Simulation summary

When the second intermediate in the aqueous cleavage of the Si-N bond of Si(NH2)2(OH)-NHSiH3 (a cluster model of silicon nitride) by water (2 further explicit waters, in pure water, associative path; at this point: adduct) is calculated with B3LYP-D4/C-PCM, the Si–N distance to the leaving group is 2.027 Å.